Task: estimate the r2SCAN+rVV10 result for a Cl atom (bonded to Zr; one of 2 alike) of intact adsorbed ZrCl4 on clean Si-Co-Si trilayer-terminated CoSi$_{2}$(111) (coverage 0.91 × 10¹⁴ cm⁻²) (remark: at best metastable, as a reacted form is lower).
Answer: d(Cl–Zr) 2.37 Å and perpendicular height above the outermost heavy atom of the adsorbate-free substrate 3.2 Å

Task: estimate the r2SCAN+rVV10 result for a Cl atom (bonded to Zr) of intact adsorbed ZrCl4 on O(2×2)/Ru(0001) surface with hcp-site O at 1/4 ML coverage (coverage 0.99 × 10¹⁴ cm⁻²).
Answer: d(Cl–Zr) 2.35 Å and perpendicular height above the outermost heavy atom of the adsorbate-free substrate 3.7 Å

Q: What does r2SCAN+rVV10 give for a Cl atom (bonded to Zr; one of 2 alike) of gaseous dichlorobis(cyclopentadienyl)zirconium (ZrCp2Cl2) (free molecule)?
A: The d(Cl–Zr) is 2.42 Å.

Task: estimate the r2SCAN+rVV10 result for a Cl atom (bonded to Zr, and to Zn of the surface) of intact adsorbed ZrCl4 on bare a-InGaZnO$_{4}$ surface (coverage 0.86 × 10¹⁴ cm⁻²) (remark: one small patch, and a learned potential made the glass).
Answer: d(Cl–Zr) 2.57 Å, Cl–Zn bond length to the surface 2.30 Å and perpendicular height above the outermost heavy atom of the adsorbate-free substrate 0.6 Å